crystal, space group, case, theory, result, measured
L12 VPt3, -, -, r2SCAN, average DOS within approximately ±0.4 eV of the Fermi level 0.871 states/eV per atom; spin polarisation in the vicinity of the Fermi level 62.06 %; maximum local spin moment 1.718 μB, "VPt3 (phase not stated): ordered moment = 1 μB (for V, 1.7 K, atomically ordered)"
B2 cobalt monosilicide, -, "Zn_{Co}, dopant: Zn, 6.25%", PBEsol, average DOS within approximately ±0.4 eV of the Fermi level 0.716 states/eV per atom; spin polarisation in the vicinity of the Fermi level -21.96 %; net spin magnetisation per cell 4.788 μB; maximum local spin moment 0.483 μB, -
ScPd2Ni, P4/mmm, "Cu substituting for Ni, 25% Cu", HSE06, average DOS within approximately ±0.4 eV of the Fermi level 0.144 states/eV per atom; spin polarisation in the vicinity of the Fermi level -27.15 %; net spin magnetisation per cell 1.964 μB; maximum local spin moment 0.984 μB, -
In3Au4Sb3Bi2, Cm, -, SOGGA11, average DOS within approximately ±0.4 eV of the Fermi level 0.352 states/eV per atom, -